DFT results

crystal  symmetry  theory  result
monoclinic SrS2  C2/c  r²SCAN+rVV10  electron occupation of the 3p subshell per sulfur atom 4.8; occupied S 3p band centre relative to the VBM -2.55 eV
ScMgPt6  P4/mmm  r2SCAN  electron occupation of the 3d subshell per scandium atom 1.9; Sc 3d-band center vs. EF (occupied states) -3.03 eV; electron occupation of the 5d subshell per platinum atom 9.0; Pt 5d-band center vs. EF (occupied states) -3.34 eV
Ba3Pt2Sb3  Cmcm  r²SCAN+rVV10  electron occupation of the 5p subshell per barium atom 6.0; Ba 5p-band center vs. EF (occupied states) -13.70 eV; electron occupation of the 5d subshell per platinum atom 9.2; Pt 5d-band center vs. EF (occupied states) -3.08 eV; electron occupation of the 5s subshell per antimony atom 1.7; Sb 5s-band center vs. EF (occupied states) -9.33 eV
orthorhombic La6PdZn5  Cmmm  r2SCAN  electron occupation of the 3d subshell per zinc atom 9.9; Zn 3d-band center vs. EF (occupied states) -7.21 eV
triclinic C13H13Cl3N2OPt  P-1  r²SCAN+rVV10  electron occupation of the 2p subshell per nitrogen atom 3.4; occupied N 2p band centre relative to the VBM -5.45 eV; electron occupation of the 1s subshell per hydrogen atom 0.7; occupied H 1s band centre relative to the VBM -5.45 eV; electron occupation of the 5d subshell per platinum atom 8.0; occupied Pt 5d band centre relative to the VBM -3.43 eV
orthorhombic CsNiHfS3  Cmcm  r2SCAN  electron occupation of the 5p subshell per cesium atom 6.0; Cs 5p-band center vs. EF (occupied states) -9.27 eV; electron occupation of the 3d subshell per nickel atom 8.7; Ni 3d-band center vs. EF (occupied states) -2.09 eV; electron occupation of the 5d subshell per hafnium atom 2.8; electron occupation of the 3p subshell per sulfur atom 4.8
rhombohedral YPt8Ag3  R3m  r2SCAN  electron occupation of the 4d subshell per yttrium atom 2.0; Y 4d-band center vs. EF (occupied states) -3.39 eV; electron occupation of the 5d subshell per platinum atom 9.0; Pt 5d-band center vs. EF (occupied states) -3.31 eV; electron occupation of the 4d subshell per silver atom 9.9; Ag 4d-band center vs. EF (occupied states) -4.15 eV
C10H12N2O3  P21  r²SCAN+rVV10  electron occupation of the 2p subshell per nitrogen atom 3.9; occupied N 2p band centre relative to the VBM -5.40 eV
rhombohedral Li3CaCrN3  R-3  r2SCAN  electron occupation of the 3d subshell per chromium atom 4.5; occupied Cr 3d band centre relative to the VBM -3.68 eV; electron occupation of the 2p subshell per nitrogen atom 4.5; occupied N 2p band centre relative to the VBM -3.49 eV
tetragonal Ca2Ni4Sn3Ge  P-4m2  r2SCAN  electron occupation of the 3d subshell per nickel atom 9.0; Ni 3d-band center vs. EF (occupied states) -1.82 eV; electron occupation of the 5s subshell per tin atom 1.5; Sn 5s-band center vs. EF (occupied states) -7.76 eV; electron occupation of the 5p subshell per tin atom 3.2; Sn 5p-band center vs. EF (occupied states) -2.95 eV
tetragonal SrAg8In4  I4/mmm  r2SCAN  electron occupation of the 4d subshell per silver atom 9.8; Ag 4d-band center vs. EF (occupied states) -5.00 eV; electron occupation of the 5s subshell per indium atom 1.2; In 5s-band center vs. EF (occupied states) -6.25 eV; electron occupation of the 5p subshell per indium atom 2.7; In 5p-band center vs. EF (occupied states) -3.11 eV
HgAu2Te2  C2/m  r²SCAN+rVV10  electron occupation of the 5p subshell per tellurium atom 4.4; occupied Te 5p band centre relative to the VBM -2.99 eV
tetragonal Sc2MoRh5B2  P4/mbm  r2SCAN  electron occupation of the 2p subshell per boron atom 2.5; B 2p-band center vs. EF (occupied states) -4.79 eV
monoclinic MgAgGa3  P21/m  r2SCAN  electron occupation of the 4d subshell per silver atom 9.8; Ag 4d-band center vs. EF (occupied states) -5.59 eV; electron occupation of the 4s subshell per gallium atom 1.2; Ga 4s-band center vs. EF (occupied states) -6.20 eV; electron occupation of the 4p subshell per gallium atom 2.3; Ga 4p-band center vs. EF (occupied states) -3.77 eV
MgAu2Al  P4/mmm  r2SCAN  electron occupation of the 5d subshell per gold atom 9.7; Au 5d-band center vs. EF (occupied states) -5.64 eV; electron occupation of the 3p subshell per aluminum atom 2.6; Al 3p-band center vs. EF (occupied states) -4.87 eV
Y3Co7Cu2  R-3m  r2SCAN  electron occupation of the 4d subshell per yttrium atom 2.4; Y 4d-band center vs. EF (occupied states) -2.43 eV; electron occupation of the 3d subshell per cobalt atom 7.8; Co 3d-band center vs. EF (occupied states) -2.28 eV; electron occupation of the 3d subshell per copper atom 9.7; Cu 3d-band center vs. EF (occupied states) -3.36 eV